crystal, space group, system, method, remark, Hf-177 isotropic HFCC [MHz], ¹⁷⁷Hf anisotropic hyperfine parameter b (A∥ = a + 2b) [MHz]
monoclinic HfO2, P21/c, "interstitial Cu, charge +2, spin 1/2, about Ci symmetry, nucleus: Hf with 7 O at 2.02 to 2.29 Å, 3.29 Å from the atom with the most spin, mean of 2 alike", PBEsol on HSE06 geometries, hardly checked against measurements for such a metal; the isotropic part lacks core polarization, -2.21, 0.08